Calculated properties

hexagonal wurtzite AlN containing indium on 16.7% of cation sites, arranged as whole columns along [0001], stress-free, Al40In8N48 cell, uniform polarization reversal through the layered hexagonal structure by DFT (PBEsol) (remark: the same calculation in r2SCAN+rVV10 missed its lab check; real films switch at far lower fields) → intrinsic coercive field from the path's steepest slope (forward) 34.2 MV/cm, intrinsic coercive field from the path's steepest slope (backward) 34.2 MV/cm
a-InGaZnO (In:Ga:Zn = 1:4:1), Ga atom (neighbours O at 1.87, 1.89 and 1.90 Å; nearest metal Ga at 3.06 Å; 1.75 Å from the defect) with the most spin in its sphere at an O vacancy (charge +1; the missing O was bonded to 1 In and 2 Ga; nearest metals Ga at 1.8 Å, Ga at 2.0 Å, In at 3.1 Å, Ga at 3.2 Å and Zn at 3.3 Å) by r2SCAN meta-GGA (remark: a learned potential made the glass; this form is never the stable one in HSE06) → net s spin on the atom (in its PAW sphere) 0.141 electrons, net p spin on the atom (in its PAW sphere) 0.112 electrons, net d spin on the atom (in its PAW sphere) 0.008 electrons
Hf(MeCp)2Me(OMe) adsorbed on bare TiN(100), coverage 0.56 per nm², intact by rev-vdW-DF2 → shortest bond from adsorbate O to surface Ti 2.48 Å
bare C54 TiSi2(001) surface, MoO2Cl2 adsorbed on a full inhibitor layer of ethanol (bound by EtOH → C2H5O* + H*; 5.1 per nm²), 1.57 nm² cell by transition-state theory on rev-vdW-DF2//r²SCAN+rVV10 (remark: not checked against measurements; it binds more strongly between the inhibitors; rates may be too high at low temperature; the slab has a lower form; with estimated vibrations) → log10 of the rate constant of molecular desorption in s⁻¹ (250 °C) 12.6
pristine Cu(111), gain peak (mostly the bend of CH bonded to two C; the lower in wavenumber of 2 such) in the infrared difference spectrum (after less before, reacting groups only, field normal to the surface, 20 cm-1 line width) of the step aniline → NHPh* + H* (aniline dissociates at a bond to H), 0.9 nm² cell by r²SCAN+rVV10 (remark: not checked against measurements; the product may have lower forms) → infrared intensity gained (per cell, as that of one line of the same height) 1.4 km/mol
hydroxyl-terminated α-Al2O3(0001) (15.3 μ-OH/nm²), band of the O-H stretch of hydrogen-bonded OH bonded to two Al (the lower in wavenumber of 2 such; one mode per cell) at the reacting site after the step O-H* + Hf(OMe)4 → O-Hf(OMe)3* + MeOH, 1.4 nm² cell by DFT (PBEsol) (remark: such values missed their lab check in r2SCAN+rVV10; the product may have lower forms) → harmonic wavenumber 3074 cm-1
electron-attachment-induced fragmentation of vapor-phase GeH3(CF3) into GeH2(CF3)⁻ and neutral H by CCSD(T)//ωB97X-D3(BJ) (remark: not checked against measurements) → thermochemical threshold energy at 0 K 1.19 eV
protolytic elimination of HF from RuF5 + N2H4 to form Ru(NH2NH)F4 in the gas phase by r²SCAN-D4//ωB97X-D3(BJ) (remark: the same calculation in ωB97M-V missed its lab check on transition metals' reaction enthalpies; spin-contaminated) → reaction enthalpy at 298 K -150.5 kJ/mol
S substituting for Al at the metastable form of the coincidence interface of IrAl(110) with O-terminated α-quartz SiO2(0001), most stable site, one solute atom per 1.27 nm², matched at 10:6 surface cells, rotated by 0°, SiO2 strained by 1.4% and -0.6% by r2SCAN meta-GGA (remark: an idealized interface, with no sites tried inside the SiO2; the partner has distorted; the clean interface may be only metastable; the host has moments that may be an artifact) → shortest S-Ir distance from the solute 2.22 Å, shortest S-O distance from the solute 2.92 Å, Bader charge of the S solute -0.21 e, Voronoi volume of the S solute 17.8 Å³
amorphous InGaZnO4 of low density (5.53 g/cm³), O atom (neighbours Ga at 1.82 Å (which has 4 O), Zn at 1.96 Å (4 O), In at 2.05 Å (5 O)), defect-free, quenched sample 2, 1 eV broadening, energy scale calibrated to ZnO's measured peak by r²SCAN with half a core hole (remark: such values missed their lab check; a learned potential made the glass) → onset of the O K-edge absorption (where the cross-section reaches 0.25 Mb) 532.15 eV, centroid of the O K-edge absorption (over 528 to 548 eV) 538.93 eV, peak energy of the O K-edge absorption (1st of 3 peaks) 534.9 eV, peak energy of the O K-edge absorption (2nd of 3 peaks) 538.3 eV, peak energy of the O K-edge absorption (3rd of 3 peaks) 545.6 eV
pristine Ru(0001), reaction [C6H15O3Si]* + Ru(EtCp)(dmpd) → dmpd* + [C6H15O3Si]Ru(EtCp)* (Ru(EtCp)(dmpd) = (2,4-dimethylpentadienyl)(ethylcyclopentadienyl)ruthenium) at a full inhibitor layer of trimethoxy(propyl)silane (bound by Si(nPr)(OMe)3 → SiC6H15O3* + ½ H2; 1.9 per nm²), 1.57 nm² cell, gas at 10 Pa by transition-state theory on r²SCAN+rVV10 (remark: not checked against measurements; from a constrained structure, not a true saddle; with estimated vibrations) → log10 of the prefactor of the reaction from the adsorbed state in s⁻¹ (250 °C) 14.0, log10 of the rate constant of the reaction from the adsorbed state in s⁻¹ (250 °C) -24.6
β-Ga2O3 (C2/m) with Si on 8.33% of the Ga sites (3.2×10²¹ cm⁻³), periodic array of neutral dopants, site beside 4 O, at the undoped r2SCAN lattice, no spin-orbit coupling by HSE06 on r²SCAN geometries (remark: not checked against measurements) → band velocity relative to the undoped band's (corrected for the array's band folding, at the Fermi surface) 1.03, spectral weight kept by the unfolded band (at the Fermi surface) 95 %, share of the band on Si (at the Fermi surface) 1.7 %, share of the band on the replaced atom before doping (at the Fermi surface) 3.6 %
AlN(10-10) surface terminated by one NH2 per top-layer Al and one H per top-layer N, reaction N-H* + N-AlMe2* → (N)2AlMe* + CH4 (later ligand exchange; following N-H* + AlMe3 → N-AlMe2* + CH4; the grafted Al is bonded to one N and one NH2 of the surface), 0.93 nm² cell by transition-state theory on r²SCAN+rVV10 (remark: this method missed its lab check on barriers; a higher saddle may lie on the way; a lower path may exist) → log10 of the rate constant of crossing the barrier in s⁻¹ (100 °C) -6.3, log10 of the rate constant of crossing the barrier in s⁻¹ (200 °C) -2.3, log10 of the rate constant of crossing the barrier in s⁻¹ (300 °C) 0.4, log10 of the rate constant of crossing the barrier in s⁻¹ (400 °C) 2.3
amorphous WO3 with an OH density of 4.1 nm⁻², as a model of native W oxide, reaction O-H* + Ru(EtCp)2 → O-Ru(EtCp)* + EtCpH (Ru(EtCp)2 = bis(ethylcyclopentadienyl)ruthenium), 1.46 nm² cell, gas at 10 Pa by transition-state theory on optB88-vdW//r²SCAN+rVV10 (remark: not checked against measurements; one patch of a glass that a learned potential made) → Arrhenius activation energy of desorption of the gaseous product (250 °C) 1.22 eV, log10 of the rate constant of desorption of the gaseous product in s⁻¹ (250 °C) 7.8
Mo/Ag(2 ML)/W(110) (single adatom, pseudomorphic film) by transition-state theory on r²SCAN+rVV10 (remark: not checked against measurements; a lower site may have been missed; the added element's arrangement is assumed) → rate per path of hopping in the easiest direction (25 °C) 4.1e+08 s⁻¹, rate per path of hopping in the easiest direction (100 °C) 2.3e+09 s⁻¹, rate per path of hopping in the easiest direction (250 °C) 1.6e+10 s⁻¹, rate per path of hopping in the easiest direction (400 °C) 4.7e+10 s⁻¹
hexagonal lanthanum sesquioxide, O vacancy defect, in its lowest form at each charge by DD-r²SCAN (remark: not checked against measurements) → transition level above valence band (+1/0) 4.68 eV, pressure coefficient of the transition level's height above the valence band (+1/0) 17 meV/GPa, pressure coefficient of the transition level's depth below the conduction band (+1/0) -14 meV/GPa